First-principles data

Calculations on Ir substituting for Al at the Σ5 (310)[001] symmetric tilt grain boundary in CsCl-type IrAl (substituting for Al 1.3 Å from the boundary plane, one antisite atom per 0.85 nm²) with r2SCAN (remark: not checked against measurements) yield a solute binding energy relative to a substitutional site in bulk IrAl, negative if bound of -1.61 eV.